Simulation summary

1. MoCpN(CO) adsorbed on Mo(110): rev-vdW-DF2 net atoms-in-molecules (AIM) charge of the adsorbate -1.84 e, work function change upon adsorption at one adsorbate per 1.12 nm² -0.62 eV, highest harmonic vibrational frequency of the adsorbate 3157 cm-1
2. GeH$_4$ at the mono-H-terminated Si(111) surface, one H per topmost Si, intact molecule, surface coverage 0.87 nm^-2: r2SCAN+rVV10 net QTAIM charge of the adsorbate 0.00 e, VL shift upon adsorption 0.00 eV
3. AlBr$_3$ on hydroxylated α-Al$_2$O$_3$(0001) with 15.3 bridging OH per nm², intact molecule, surface coverage 0.73 nm^-2: r2SCAN+rVV10 net QTAIM charge of the adsorbate 0.12 e, VL shift upon adsorption 2.10 eV
4. Al(CH$_3$) adsorbate on Ru(10$\bar{1}$5): rev-vdW-DF2 net atoms-in-molecules (AIM) charge of the adsorbate 1.04 e, work function change upon adsorption at one adsorbate per 1.35 nm² 0.01 eV, highest harmonic vibrational frequency of the adsorbate 3017 cm-1
5. Ir(cod) adsorbed on Ir(111), cod: 1,5-cyclooctadiene: rev-vdW-DF2 net atoms-in-molecules (AIM) charge of the adsorbate 0.29 e, work function change upon adsorption at one adsorbate per 1.03 nm² -1.22 eV, highest harmonic vibrational frequency of the adsorbate 3017 cm-1
6. Si(OEt)4 adsorbed on α-cristobalite SiO2(101) with 2.4 OSiMe3 and 2.4 OH per nm², intact molecule, surface coverage 0.61 nm^-2: r2SCAN+rVV10 (remark: one of several forms of this termination) net QTAIM charge of the adsorbate 0.01 e, VL shift upon adsorption -0.34 eV
7. Hf(MeCp)2Me(OMe) adsorbed on hydroxylated monoclinic HfO2(-111), with 2.3 terminal OH and 2.3 bridging OH per nm², intact molecule, surface coverage 0.76 nm^-2: r2SCAN+rVV10 net QTAIM charge of the adsorbate 0.05 e, VL shift upon adsorption -0.63 eV
8. SiF$_3$ adsorbate on Rh(111): rev-vdW-DF2 net atoms-in-molecules (AIM) charge of the adsorbate 0.15 e, work function change upon adsorption at one adsorbate per 1.01 nm² 0.69 eV, highest harmonic vibrational frequency of the adsorbate 854 cm-1
9. InMe2(OiPr) adsorbed on bare Cu(111), coverage 0.67 per nm², intact: r2SCAN+rVV10 (remark: at best metastable, as a reacted form is lower in r2SCAN+rVV10) net QTAIM charge of the adsorbate -0.24 e, work function change upon adsorption -0.49 eV
10. Si-terminated MoSi$_2$(10$\bar{1}$1) slab (hexagonal bulk structure) with CHCHCHCCH adsorbed: rev-vdW-DF2 net atoms-in-molecules (AIM) charge of the adsorbate -2.98 e, work function change upon adsorption at one adsorbate per 1.07 nm² -0.71 eV, highest harmonic vibrational frequency of the adsorbate 3054 cm-1
11. CoCp(CO)2 adsorbed on TiN(111), with a full layer of O in the places of the next N, coverage 1.08 per nm², intact: r2SCAN+rVV10 (remark: an idealized termination) net QTAIM charge of the adsorbate 0.13 e, work function change upon adsorption -0.88 eV
12. EtSH adsorbed on W(110), with half a layer of O in threefold hollows (2×1), coverage 0.88 per nm², intact: r2SCAN+rVV10 (remark: at best metastable, as a reacted form is lower in r2SCAN+rVV10) net QTAIM charge of the adsorbate 0.02 e, work function change upon adsorption -1.13 eV
13. Rh(CH2CHCH2)(CO) adsorbed on Si-terminated MnP-type RhSi(011) (axes b < a < c): rev-vdW-DF2 net atoms-in-molecules (AIM) charge of the adsorbate -0.82 e, work function change upon adsorption at one adsorbate per 1.58 nm² -0.24 eV, highest harmonic vibrational frequency of the adsorbate 3109 cm-1
14. HCl on AlN(0001) terminated by a 3:1 mix of NH$_2$ and NH$_3$ on the top Al atoms, intact molecule, surface coverage 1.00 nm^-2: r2SCAN+rVV10 (remark: the slab has an unscreened polarization field; at best metastable, as a reacted form is lower in r2SCAN+rVV10) net QTAIM charge of the adsorbate -0.01 e, VL shift upon adsorption -0.33 eV
15. β-phase Si$_3$N$_4$(0001) with 6.0 NH$_2$ and 6.0 NH per square nanometre and SO$_2$ adsorbed on it, intact molecule, surface coverage 0.67 nm^-2: r2SCAN+rVV10 net QTAIM charge of the adsorbate -0.26 e, VL shift upon adsorption 0.94 eV
16. ZrCp(NMe2)3 adsorbed on bare cubic TaN(100), distorted, intact molecule, surface coverage 0.65 nm^-2: r2SCAN+rVV10 (remark: the thin slab distorts; the surface is metastable, as it has a lower form) net QTAIM charge of the adsorbate -0.32 e, work function change upon adsorption -0.75 eV